[a mean-field microkinetic model on r2SCAN+rVV10//rev-vdW-DF2 (worse than guessing on published processes)] thermal ALD of TaSi2 on Si-terminated TaSi2(10-12) from TaH3Cp2, then Si2Cl6, then H2, doses: 10 Pa for 2 s then 100 Pa for 10 s then 100 Pa for 10 s, with 5 s purges (remark: this model missed its lab check; the model has no sink for the precursor's carbon, so any that stays limits growth; saturation is unsure, as dense layers rebuild the surface; no growth of TaSi2, with solid C favoured; that may be false, as this functional puts deposition too far uphill): net growth per cycle (GPC) of Si at 200 °C = 0.00 atoms/nm², net growth per cycle (GPC) of Ta at 200 °C = 0.00 atoms/nm²